Computed values

r2SCAN+U gives CaLaFeWO$_{6}$ (space group No. 1) a bulk modulus of 152 GPa.

r2SCAN+D4 gives C$_{3}$N$_{3}$F$_{3}$ (space group No. 15) a bulk modulus of 7 GPa.

DFT (r2SCAN) gives ordered K$_{1.5}$Li$_{1.5}$P (space group No. 166) a bulk modulus of 20 GPa.

DFT (r2SCAN) gives HfMnFe$_{4}$ (space group No. 216) a bulk modulus of 136 GPa.

r2SCAN+U gives Ni$_{2}$GeO$_{4}$ (nickel germanate) (space group No. 227) a bulk modulus of 208 GPa. Experiment gives Ni2GeO4 (Fd-3m) a bulk modulus of 203 GPa.

DFT (r2SCAN) gives Zr$_{8}$FeRh$_{3}$ (space group No. 21) a bulk modulus of 122 GPa.

DFT (r2SCAN) predicts that CoNbO$_{4}$ (space group No. 12) has a bulk modulus of 195 GPa.

DFT (r2SCAN) gives HfCuSi (space group No. 62) a bulk modulus of 165 GPa.

r2SCAN+U gives fingerite (Cu$_{11}$V$_{6}$O$_{26}$) a bulk modulus of 79 GPa.

DFT (PBEsol) predicts that Zr$_{5}$Pb$_{3}$O (space group No. 193) has a bulk modulus of 123 GPa.

r2SCAN+rVV10 gives Sr$_{2}$(NO$_{3}$)(OH)$_{3}$ (space group No. 189) a bulk modulus of 65 GPa.

r2SCAN+rVV10 predicts that ordered MgTe$_{0.8}$Se$_{0.2}$ (space group No. 156) has a bulk modulus of 40 GPa.

r2SCAN+U gives BaV$_{3}$O$_{8}$ (space group No. 11) a bulk modulus of 73 GPa.

r2SCAN+rVV10 predicts that Ag$_{2}$Al$_{2}$Te$_{3}$S (space group No. 5) has a bulk modulus of 52 GPa.

DFT (r2SCAN) gives BaYSb (space group I4/mmm) (no spin) a bulk modulus of 36 GPa.

r2SCAN+U gives CuNbO$_{3}$ (space group No. 12) a bulk modulus of 54 GPa.